SiH2Cl2 adsorbed on β-Si3N4(10-10) with 4.5 NH2 and 4.5 NH per nm², coverage 0.76 per nm², intact | r²SCAN+rVV10 | shortest adsorbate–surface Si–N distance 2.02 angstrom | largest Si-Cl bond length change, adsorbed minus free molecule 0.266 angstrom | largest Si-H bond length change, adsorbed minus free molecule -0.020 angstrom